DFT results

Formula; Space group; Method; net magnetization [μ_B/atom]
GdPdAl; Pnma; PBEsol+SOC; 2.4